Simulation summary

According to RPBE//rev-vdW-DF2, Si3H8 adsorbed on Si-terminated tetragonal MoSi2(112) precovered with 3.6 (Cp) per nm² (1.65 nm² cell) (remark: the same calculation in rev-vdW-DF2 missed its lab check on clean surfaces; the search may have missed a lower arrangement of the layer; the clean surface's cell may differ in width) has a change in adsorption energy relative to the clean surface (positive = weaker binding) of 0.08 eV.
According to PBE0-D3(BJ)/SMD//B3LYP-D4 with no outer waters, the aqueous conversion of [Fe(C3H4N2)2(H2O)4]²⁺ (octahedral, quintet, ligand bound by 2 ring N, protonated at ring N ×2) to [Fe(C3H4N2)2(H2O)3]²⁺ (trigonal bipyramidal, quintet, ligand bound by 2 ring N, protonated at ring N ×2) (balanced by liquid water; ligand, in any protonation state: pyrazole) (remark: not checked against measurements) has a ΔG° at 25 °C of 1.9 kJ mol⁻¹.
At the r2SCAN+rVV10 level, the reaction SiH3* + H* → SiH4(g) (recombinative desorption) at two neighbouring top atoms (Al-SiH3 and Al-H) on otherwise H-terminated AlN(0001) (H on three top atoms in four, 1.00 nm² cell) shows a difference in zero-point energy between the separated products and the reactant state (products minus reactant) of -0.07 eV.
At the LAK on r2SCAN geometries level, an In atom (bonded to 6 O; 2.81 Å from the defect) at interstitial H (charge -1; as a hydroxyl; nearest metals In at 2.3 Å, Zn at 2.3 Å, Zn at 2.6 Å, In at 2.7 Å and In at 2.8 Å) in amorphous In-Ga-Zn-O (In:Ga:Zn = 3:1:1) (remark: such values missed their lab check, which had only other elements; a learned potential made the glass; it may ionize in a larger cell; metals trap two of the electrons, and in HSE06 such forms are almost never as stable as charge +1) shows a C_Q (e²qQ/h) of ¹¹⁵In of 163 MHz.
According to r2SCAN, an O atom (bonded to 3 In; 3.15 Å from the defect) at an O vacancy (charge +2; the missing O was bonded to 2 In, 1 Ga and 1 Zn; nearest metals In at 2.3 Å, In at 2.5 Å, Ga at 2.5 Å, Zn at 2.5 Å and In at 3.3 Å) in amorphous In-Ga-Zn-O (In:Ga:Zn = 1:2:1) (remark: such values missed their lab check; a learned potential made the glass) has an electric quadrupole coupling constant C_Q of the O-17 nucleus of 5.07 MHz and an asymmetry ηQ of the quadrupole coupling tensor of 0.54.
According to rev-vdW-DF2, the band of the symmetric N-H stretch of NH2 bonded to Si (one mode per cell) at the reacting site after the step N-H* + Hf(NMe2)4 → N-Hf(NMe2)3* + HNMe2 on (10-10) face of beta-Si3N4 carrying 4.5 NH2 sites and 4.5 NH sites per nm² (1.3 nm² cell) (remark: the product may have lower forms) has a mean bond length ⟨r⟩ of the stretching bonds of 1.020 Å.
According to PBE0-D3(BJ)//ωB97X-D3(BJ), the gas-phase reaction Hf(CH3)2Cp2 + Si(CH3)(OSiH3)3 → Hf(CH3)3Cp + Si(OSiH3)3(cyclo[CHCHCHCHCH]) (second reactant: a molecular model of a methyl; surface modeled: a low-k organosilicate) (remark: not checked against measurements) has a reaction enthalpy ΔHr (298 K) of 177.1 kJ mol⁻¹.
According to CCSD(T)//ωB97X-D3(BJ), the gas-phase dissociative ionization e⁻ + PMe2(OtBu) → PMe2⁺ + OtBu + 2 e⁻ (remark: not checked against measurements) has a minimum energy thermochemically required for the reaction at 0 K of 11.68 eV.
At the ωB97M-V without VV10//ωB97X-D3(BJ) level, gaseous NbPhCl4 (name: tetrachloro(phenyl)niobium) (remark: not checked against measurements) shows a mean static electronic polarizability volume α′ of 26.6 Å3.
According to r2SCAN ΔSCF, an O atom (neighbours Ga at 1.84 Å (which has 4 O), Zn at 1.99 Å (4 O), In at 2.11 Å (5 O), In at 2.61 Å (4 O); 3.28 Å from the defect) at an O vacancy with one H 2.6 Å away (charge -1; as H on metal; the missing O was bonded to 2 In and 2 Zn; the metals nearest to the vacant site are In at 1.6 Å, In at 2.0 Å, Zn at 2.2 Å, Zn at 2.3 Å and Ga at 3.4 Å) in low-density amorphous InGaZnO4 (5.24 g/cm³) (remark: not checked against measurements; a learned potential made the glass; metals trap two of the electrons, and in HSE06 such forms are almost never as stable as charge +1; without the cell's charged background, about 0.2 eV higher per unit of positive charge) has an oxygen 1s core-level binding energy minus its mean value in the film without defects of -0.44 eV.
According to r2SCAN+rVV10//rev-vdW-DF2, adsorbed H2 on Rh(211) with preadsorbed O at 7.5 atoms/nm² (1.07 nm² cell) (remark: the same calculation in rev-vdW-DF2 missed its lab check on clean surfaces; it may split as it lands; the slab's lower magnetic state isn't used) has a change in adsorption energy relative to the clean surface (positive = weaker binding) of 0.25 eV.
According to HSE06, Si on Hf's site next to Si on Hf's site in HfZrO4 (space group Pc) (polar orthorhombic phase, Hf and Zr in alternate (001) planes, charge +1, spin 1/2, about C1 symmetry, nucleus: O with 1 Si at 1.75 Å and 2 Zr at 2.18 to 2.32 Å, 2.21 Å from the atom with the most spin) (remark: a lower, rearranged state exists) has an isotropic ¹⁷O HFCC of -46.5 MHz, a uniaxial hyperfine constant b of the oxygen-17 nucleus (A∥ = a + 2b) of -40.6 MHz, a nuclear quadrupole coupling constant of ¹⁷O of -2.95 MHz, an asymmetry of the EFG tensor of 0.45, a Voronoi spin population of the atom of 0.236 electrons and an integrated s spin density inside the atomic PAW sphere of 0.007 electrons.